ZnS₂C₂O₆F₆ (space group R3̄, #148), nanosheet, N = 2 layers
functional: rVV10
electron effective mass: 0.99 mₑ